DFT results

crystal & system & method & maximum restoring force on MoCl [eV/Å] & outward z-displacement of MoCl at the point of maximum force [Å] & ejection angle from the surface normal as the MoCl clears the surface [degrees] & lateral center-of-mass kinetic energy of MoCl upon detachment from the surface [eV] & rotational and vibrational kinetic energy of MoCl on leaving the surface [eV] & total kinetic energy of the slab atoms at the moment the MoCl comes clear [eV] \\
\hline
Cl/Mo(100) at a coverage of 1.3 atoms/nm² & recoil ejection of MoCl from the surface, MoCl with its shared ligands kicked outward normal to the surface, its Mo bonded to 9 surface Mo atoms and its Cl atoms making 1 bonds to surface Mo, Mo 2.11 Å under the uppermost atom, 0.79 nm², 0 K, one run at 8.232 eV recoil & r2SCAN molecular dynamics & 4.13 & 0.62 & 38 & 0.18 & 0.23 & 0.35 \\